According to r²SCAN+rVV10, Cu(110)/tetragonal MoO$_{2}$(100), lattice match 2 has an interfacial work of separation of 1.24 J/m², a closest atomic contact across the interface of 1.93 Å and a contact potential of -1.68 eV. At the r²SCAN+rVV10 with HSE06 band edges level, P-3m1 MgBr2(0001) on P63/m Si3N4(0001) shows a ΔE$_{v}$ (MgBr$_{2}$ relative to Si$_{3}$N$_{4}$) of -1.70 eV and a ΔE$_{c}$ (MgBr$_{2}$ relative to Si$_{3}$N$_{4}$) of -2.03 eV. At the r²SCAN+rVV10 with HSE06 band edges level, a NaLuS$_{2}$(0001)/RbDyO$_{2}$(0001) junction, lattice match 2 (remark: 4f levels left out) shows a ΔE$_{v}$ (NaLuS$_{2}$ relative to RbDyO$_{2}$) of 0.668 eV and a ΔE$_{c}$ (NaLuS$_{2}$ relative to RbDyO$_{2}$) of -1.12 eV. According to r²SCAN+rVV10, Fd-3m ScNi2(100) on P63mc CdBr2(0001) [4H polytype] has a closest atomic contact across the interface of 2.45 Å and an interface dipole barrier of 0.298 eV. According to a fit to the RPA's screening (on r²SCAN's bands), ordered Ga$_{0.25}$Al$_{0.75}$N in P$\bar{4}$3m, No. 215 has a screening wave vector of 1.40 Å⁻¹. At the r²SCAN+rVV10 with HSE06 band edges level, a ZnO(11$\bar{2}$0)/Zr$_{3}$GeO$_{8}$(101) junction, lattice match 2 shows a ΔE$_{v}$ (ZnO relative to Zr$_{3}$GeO$_{8}$) of 0.911 eV and a ΔE$_{c}$ (ZnO relative to Zr$_{3}$GeO$_{8}$) of -2.28 eV. According to r²SCAN+rVV10, CuRhO$_{2}$(10$\bar{1}$4)/LuVO$_{4}$(100) has an interfacial work of separation of 0.805 J/m², a closest atomic contact across the interface of 1.98 Å and an interface dipole barrier of 0.171 eV. At the r²SCAN+rVV10 with HSE06 band edges level, a SrSnO$_{3}$(010)/Bi$_{2}$Al$_{4}$O$_{9}$(001) junction, lattice match 4 shows a ΔE$_{v}$ (SrSnO$_{3}$ relative to Bi$_{2}$Al$_{4}$O$_{9}$) of -0.237 eV and a ΔE$_{c}$ (SrSnO$_{3}$ relative to Bi$_{2}$Al$_{4}$O$_{9}$) of -0.523 eV. At the r²SCAN+rVV10 level, Sc$_{2}$C(0001)/Zr(0001) shows an interfacial work of separation of 3.21 J/m², a closest atomic contact across the interface of 3.41 Å and a contact potential of -0.0147 eV. At the HSE06 with spin–orbit coupling level, the Hg$_{0.375}$Zn$_{0.0625}$Cd$_{0.5625}$Te/CdTe heterojunction grown on CdTe(001) shows a ΔE$_{c}$ (CdTe relative to Hg$_{0.375}$Zn$_{0.0625}$Cd$_{0.5625}$Te) of 0.442 eV, a ΔE$_{v}$ (Hg$_{0.375}$Zn$_{0.0625}$Cd$_{0.5625}$Te relative to CdTe) of 0.206 eV, a calculated band gap of Hg$_{0.375}$Zn$_{0.0625}$Cd$_{0.5625}$Te of 0.619 eV and a calculated band gap of CdTe of 1.27 eV. According to r2SCAN meta-GGA, Ge1 Ta2 in I4/mcm, No. 140 has a cell volume per atom of 16.7 A^3/atom. According to r²SCAN+rVV10 with HSE06 band edges, a t-ZrO$_{2}$(001)/Cu$_{3}$TaS$_{4}$(100) junction has a ΔE$_{v}$ (ZrO$_{2}$ relative to Cu$_{3}$TaS$_{4}$) of -3.73 eV and a ΔE$_{c}$ (ZrO$_{2}$ relative to Cu$_{3}$TaS$_{4}$) of -0.880 eV. According to r²SCAN+rVV10 with HSE06 band edges, BaZrO$_{3}$(100) with a HoTe(100) overlayer, lattice match 2 (remark: this method failed a lab check: a barrier's change between two metals on one substrate; 4f levels left out) has an electron Schottky barrier of 0.518 eV and a hole Schottky barrier of 4.16 eV. According to r²SCAN+rVV10, CdZnTe$_{2}$(100) [zincblende (110)]/RbLaO$_{2}$(10$\bar{1}$4) has an interfacial work of separation of 0.450 J/m², a closest atomic contact across the interface of 1.87 Å and an interface dipole barrier of 1.69 eV. At the HSE06 with spin–orbit coupling level, the Ga$_{0.8125}$In$_{0.1875}$P/ZnS heterojunction grown on In$_{0.125}$Ga$_{0.875}$P(110) shows a ΔE$_{v}$ (Ga0.8125In0.1875P relative to ZnS) of 1.06 eV, a calculated band gap of Ga0.8125In0.1875P of 2.13 eV and a calculated band gap of ZnS of 3.10 eV. According to r²SCAN+rVV10, Fm-3m Au(100) on P-1 In4Sn3O12(001) has a closest atomic contact across the interface of 2.23 Å and an interface dipole barrier of -0.513 eV. According to r²SCAN+rVV10, Pm-3m ScPd3(111) on Pmc21 AlGaN2(100) [wurtzite (11-20)] (remark: this method failed a lab check: work of separation) has an interfacial work of separation of 2.32 J/m². At the r²SCAN+rVV10 level, Fm-3m Cu(111) on Cmcm YBO3(100) shows a closest atomic contact across the interface of 2.07 Å and an interface dipole barrier of 1.75 eV. At the r²SCAN+rVV10 with HSE06 band edges level, MgO(100) with a Ta(100) overlayer (remark: this method failed a lab check: a barrier's change between two metals on one substrate) shows an electron Schottky barrier of 1.90 eV and a hole Schottky barrier of 4.80 eV. According to r2SCAN meta-GGA, Ga1 Hf3 in Pm$\bar{3}$m, No. 221 has a crystal density of 12.71 g cm⁻³, a cohesive energy E$_{c}$ of 5.74 eV atom⁻¹ and a DOS at E$_{F}$ of 0.726 per eV per atom. At the r2SCAN meta-GGA level, Cl1 N3 Ta2 in C2/m, No. 12 shows a cell volume per atom of 15.9 A^3/atom. According to r²SCAN+rVV10 with HSE06 band edges, a PbS(100)/Ba$_{2}$CaWO$_{6}$(110) junction has a ΔE$_{v}$ (PbS relative to Ba$_{2}$CaWO$_{6}$) of 3.04 eV and a ΔE$_{c}$ (PbS relative to Ba$_{2}$CaWO$_{6}$) of -0.757 eV. According to r²SCAN+rVV10, Ir(100)/LiH(100), lattice match 2 (remark: this method failed a lab check: work of separation) has an interfacial work of separation of 3.49 J/m². According to HSE06 with spin–orbit coupling, the Ge/Ge$_{0.46875}$Si$_{0.53125}$ heterojunction grown on Si$_{0.75}$Ge$_{0.25}$(001) has a ΔE$_{c}$ (Ge0.46875Si0.53125 relative to Ge) of -0.227 eV, a ΔE$_{v}$ (Ge relative to Ge0.46875Si0.53125) of 0.564 eV, a calculated band gap of Ge of 0.583 eV and a calculated band gap of Ge0.46875Si0.53125 of 0.920 eV. According to r²SCAN+rVV10 with HSE06 band edges, a TiO$_{2}$(112) (I4$_{1}$/amd)/SnO(001) junction has a ΔE$_{v}$ (TiO$_{2}$ relative to SnO) of -3.22 eV and a ΔE$_{c}$ (TiO$_{2}$ relative to SnO) of 0.132 eV. According to r²SCAN+rVV10, YPO$_{4}$(100)/BaZnO$_{2}$(10$\bar{1}$0) has an interfacial work of separation of 1.42 J/m², a closest atomic contact across the interface of 2.18 Å and an interface dipole barrier of 2.76 eV. According to r2SCAN meta-GGA, Nb3 P2 Sn1 in P$\bar{6}$m2, No. 187 has a magnetization M of 0.00 μ_B/atom. At the r²SCAN+rVV10 level, bilayer Zr3Te2 (remark: this method failed a lab check: work of separation) shows a work of adhesion of 0.442 J/m². At the r²SCAN+rVV10 level, Rh(111)/GaTe(20$\bar{1}$) shows a closest atomic contact across the interface of 2.58 Å and an interface dipole barrier of 0.924 eV. According to HSE06 with spin–orbit coupling, the Ge$_{0.875}$Si$_{0.125}$/Si heterojunction grown on Si$_{0.75}$Ge$_{0.25}$(001) has a ΔE$_{c}$ (Si relative to Ge0.875Si0.125) of -0.486 eV, a ΔE$_{v}$ (Ge0.875Si0.125 relative to Si) of 0.792 eV, a calculated band gap of Ge0.875Si0.125 of 0.654 eV and a calculated band gap of Si of 0.961 eV. According to r²SCAN+rVV10, GaP(110)/InPO$_{4}$(112), lattice match 2 has an interfacial work of separation of 0.811 J/m², a closest atomic contact across the interface of 1.67 Å and an interface dipole barrier of -0.783 eV. According to r²SCAN+rVV10, MgO(100)/CuAlS$_{2}$(110) has an interfacial work of separation of 0.572 J/m², a closest atomic contact across the interface of 1.79 Å and an interface dipole barrier of -1.32 eV.